First-principles data

silanol-terminated SiO2 (α-cristobalite, (101) face) with 4.9 single ≡Si–OH sites per nm², C atom (bonded to 2 H, and to O and Si of the surface) of intact adsorbed CH2, surface coverage 0.61 nm⁻²
functional: HSE06 ΔSCF on r²SCAN+rVV10 geometries
remark: not checked against measurements; at best metastable, as a reacted form is lower
ΔE_B(C 1s) relative to C bound to 4 H in CH4(g): 0.63 eV